Simulation summary

Compound, Case, Method, Remark, Result
bare Mo(110) surface, "C atom (in C11H13Hf; bonded to H, 2 C and Hf; one of 9 alike) of reacted HfCp2Me2 (split into C11H13Hf (on Mo) and CH3 (on Mo)), areal coverage of 0.89 per square nanometer", r²SCAN ΔSCF on r²SCAN+rVV10 geometries, "its lab check passed, but had no case like this; other products may be lower", "core-level C 1s binding energy (from the Fermi level, calibrated to one measured line) 284.78 eV"
reaction O2* → 2 O* on Ir(111) precovered with 1.2 (MeCp) per nm², A = 1.61 nm², r²SCAN+rVV10//rev-vdW-DF2, the same calculation in rev-vdW-DF2 missed its lab check on clean surfaces' barriers, activation barrier from the adsorbed reactant 0.17 eV; reverse activation barrier from the separately adsorbed products 2.63 eV